RPBE//r²SCAN+rVV10 predicts that the reaction O-SiH2Me* + O3 → O-SiHMe(OOOH)* (oxidant's insertion; following O-H* + SiH3Me → O-SiH2Me* + H2; the grafted Si is bonded to one O of the surface) on α-cristobalite SiO2(101) with 4.9 single silanols per nm² (1.63 nm² cell) (remark: not checked against measurements; its electronic state is in doubt; one determinant describes ozone poorly) has an Ea (relative to the adsorbed state) of 0.18 eV, an ETS relative to separated reactants of 0.25 eV, an activation energy for the back reaction of 3.00 eV and an overall activation energy, largest rise from any state to a later one of 0.25 eV.

r²SCAN+rVV10 gives the etch step (*Ge)(*Si)(*SiI)GeI → (*Ge)(*Si)GeI2 + *Si (I moving from its neighbour; once the site has reacted with 1 I2) on bare Si0.5Ge0.5(100), with buckled dimers (p(2×2)) (1.22 nm² cell) (remark: this method missed its lab check on barriers; a higher saddle may lie on the way; one random arrangement of the alloy; other bonds change too; the saddle covers only a later part of the step) a reaction barrier height of 0.40 eV.

HSE06-D3(BJ)//r²SCAN+rVV10 with a ωB97M-V cluster correction gives the etch step (*Si)3Si(OH) + HF(g) + HF(g) → (*Si)2SiF(OH) + *SiH + HF(g) (HF breaking the Si-Si back bond, with a second HF as the proton's relay) on OH-functionalized silicon (111) with a single Si-OH bond at each outermost atom (A_cell = 1.15 nm²) (remark: r2SCAN+rVV10 missed its lab check on barriers) a forward barrier from the adsorbed state of 2.32 eV, a TS energy relative to isolated reactants of 0.83 eV and an energy barrier for the back reaction from the adsorbed product complex of 1.88 eV.

r²SCAN+rVV10 gives the reaction Ge-H* + GaMe3 → Ge-GaMe2* + CH4 (ligand exchange on a hydrogen-ended surface) on Ge(100)-(2×1), with one H on each dimer atom (1.28 nm² cell) (remark: not checked against measurements) an Ea (relative to the adsorbed state) of 0.88 eV, an ETS relative to separated reactants of 0.35 eV, a reverse barrier height with respect to the products in their adsorbed state of 1.65 eV and an energetic span δE, max(Ej − Ei) with state j after state i, desorption included of 0.88 eV.

RPBE//r²SCAN+rVV10 predicts that the etch step (*N)SiF3 + Cl(g) → *N• + SiClF3(g) (Cl• breaking the last Si-N back bond, from the Si side; once the site has reacted with 2 HF) on amorphous Si3N4 with 4.3 F and 4.3 NH per nm² (at a site where one Si atom starts bonded to F at 1.57, F at 1.58, F at 1.58, N at 1.67 Å, 1.16 nm² cell) (remark: r2SCAN+rVV10 missed its lab check on barriers; a higher saddle may lie on the way; its edge-sharing tetrahedra may be unusually reactive; one patch of a glass that a learned potential made; one site of one small amorphous model; semilocal DFT tends to lower or remove radicals' barriers; the surface is metastable, as it has a lower form) has an activation energy Ea, referenced to the adsorbed state of 0.70 eV and a highest overall barrier between any state and a later state, with the desorption step counted of 0.70 eV.